Calculated properties

When Ru3Al2Sn in P4/mmm is calculated with r²SCAN, the permittivity at 633 nm (ε1) is 5.4 and the permittivity at 633 nm (ε2) is 7.2.

We ran r²SCAN on SrMgCuSi2 in I-4m2 (remark: metallic, and in good metals electrons carry most of the heat) and found that its electronic thermal conductivity by Wiedemann Franz at 300 K is 59 W/(m K), its bulk over shear modulus is 1.35, its longitudinal sound speed is 5.93 km/s, its transverse sound speed is 3.62 km/s, its mean sound speed is 3.99 km/s, its Debye temperature is 440 K and its minimum lattice thermal conductivity is 1.0 W/(m K).

We ran r²SCAN on Cr1 Ru2 V5 in I4/mmm and found that its unscreened plasma energy of free electrons is 4.56 eV, its least unscreened plasma energy over polarisations is 4.04 eV, its lowest plasmon is 10.76 eV, its sunlight absorbed by an opaque piece is 37 %, its daylight through a 10 nm film is 12 % and its width of hyperbolic range is 0.00 eV.

When As1 Ru1 Ti1 in Pnma is calculated with r²SCAN, the field gradient Vzz (Ti) is -2.60 ×10²¹ V/m², the field gradient's asymmetry (Ti) is 0.32, the quadrupole coupling size (Ti) is 15.5 MHz, the highest NQR line (Ti) is 3.29 MHz, the field gradient Vzz (Ru) is 3.14 ×10²¹ V/m² and the field gradient's asymmetry (Ru) is 0.25.

We ran r²SCAN on In1 Mo2 O8 Rb1 in P$\bar{3}$m1 and found that its hole mass (in the ab plane) is 3.5 m_e and its hole mass (along c) is 4.7 m_e.

We ran r2SCAN+U+rVV10 on C7H13FeNO9 in P-1 and found that its net magnetic moment is 0.00 μB/atom.

We ran r2SCAN+U on Sr2BiPuO6 in C2/m and found that its volume is 15.9 Å³/atom.

We ran r²SCAN on Co1 Pt5 in C2/m and found that its sizes of spin moments (with spin-orbit coupling, Co) is 2.29 μB, its sizes of spin moments (with spin-orbit coupling, Pt) is 0.27 μB and its net spin moment (with spin-orbit coupling) is 3.51 μB per formula unit.

We ran r2SCAN+rVV10 on C1 F11 N1 S3 Sb2 in P$\bar{1}$ and found that its net magnetic moment is 0.06 μB/atom.

We ran r²SCAN on Ag4 Mg2 Sr3 in C2/m and found that its absorption of a small sphere in water (400 to 700 nm) is 39 μm²/μm³ and its absorption of a small sphere in water (700 to 1350 nm) is 4.5 μm²/μm³.

When Mn1 Rh4 Ru1 in P4/mmm is calculated with r²SCAN, the plasma frequency is 4.85 eV, the rms Fermi velocity is 3.43 ×10⁵ m/s, the resistivity times mean free path is 7.87 ×10⁻¹⁶ Ω m², the lowest plasma frequency is 2.39 eV, the highest plasma frequency is 5.69 eV and the resistivity times mean free path along best axis is 5.76 ×10⁻¹⁶ Ω m².

We ran r²SCAN on Al11 La3 in Immm and found that its states at the Fermi level is 0.25 per eV per atom.

When Y3Rh in Pnma is calculated with r²SCAN, the field gradient Vzz (Rh) is 10.2 ×10²¹ V/m² and the field gradient's asymmetry (Rh) is 0.48.

When Co1 H6 Li4 in P4/mnc is calculated with r²SCAN, the field gradient Vzz (Li) is -0.27 ×10²¹ V/m², the field gradient's asymmetry (Li) is 0.03, the quadrupole coupling size (Li) is 0.257 MHz, the highest NQR line (Li) is 0.129 MHz, the field gradient Vzz (Co) is -0.48 ×10²¹ V/m² and the field gradient's asymmetry (Co) is 0.00.

We ran r²SCAN on Cu1 Pt2 Sn4 in R$\bar{3}$m and found that its colour CIELAB (L*) is 80, its colour CIELAB (a*) is 4, its colour CIELAB (b*) is -5 and its colour CIELAB (C*) is 6.

We ran r2SCAN+rVV10 shifted to the HSE06 gap on Ba6 Cl3 N2 Rh1 in C2/m and found that its refractive index at long wavelengths is 2.56, its electronic permittivity is 6.55, its refractive index at 589 nm is 3.19, its birefringence at long wavelengths is 0.151, its birefringence at 589 nm is 0.307 and its onset of direct absorption at 1 per μm is 1.96 eV.